With r2SCAN+rVV10, we obtain for Co3Ag3Sb4 (space group P4/mmm) (remark: the magnetic order is undecided) a magnetization M of 0.00 μB per atom.

With r²SCAN, we obtain for Mn2PtSrTe6 (space group P1, no. 1) a formation energy per atom of -0.72 eV/atom.

Calculations on Ni4P2Ti (space group P42/mnm, no. 136) with r²SCAN (remark: the magnetic order is undecided) yield a magnetization M of 0.10 μB per atom.

Calculations on Pt2Sb3V (space group P1, no. 1) with r2SCAN+rVV10 yield a maximum magnetic moment on an individual atom of 1.86 Bohr magnetons, a saturation magnetic polarisation J_s of 0.00 T and a modulus of the electron spin polarization P(E_F) of 5 %.

Calculations on As3ScSe6 (space group P2/m, no. 10) with r2SCAN+rVV10 yield a formation energy per atom of -0.58 eV/atom.

With derived from AFQMC on cohesion (with the RPA's size correction), we obtain for AgAsMoS (space group Pmn21, no. 31) an electron correlation contribution to the cohesive energy of 3.53 eV/atom.

Calculations on CuGa3O5 (space group P21/m, no. 11) with r²SCAN yield a magnetization M of 0.00 μB per atom.

Calculations on BaI6MgNa2 (space group Pc, no. 7) with r²SCAN yield an atomic volume of 37.6 Å3/atom.

With r2SCAN+rVV10, we obtain for Co3MnSe4 (space group P-4m2, no. 115) an atomic volume of 21.6 Å3/atom.

With r2SCAN+rVV10, we obtain for Ag2GaInSe4 (space group I-4, no. 82) an atomic volume of 26.1 Å3/atom.

With r²SCAN, we obtain for GdLa5PuTh8 (space group P3m1, no. 156) a magnetization M of 0.00 μB per atom.

With r2SCAN+rVV10, we obtain for As2Po2Te (space group R-3m, no. 166) a magnetization M of 0.00 μB per atom.

With r²SCAN, we obtain for Mn2NbSi (space group Fm-3m) a bulk modulus B_0 of 137 GPa.

Calculations on alpha-quartz GeO2 with r²SCAN yield a crystallographic density D_x of 4.25 g/cc, an energy above the convex hull of competing phases of 58 meV/atom and an atomization energy per atom of 4.95 eV/atom. In the lab, it shows a density of 4.25 g/cm³ (hexagonal, 298 K) and a cohesive energy of 4.9094 eV per atom (hexagonal, 0 K).

With HSEsol, we obtain for spinel MgS4Y2 an atomic volume of 24.1 Å3/atom.

With r2SCAN+rVV10, we obtain for CsInTe2 (space group C2/c) a bulk modulus B_0 of 19 GPa.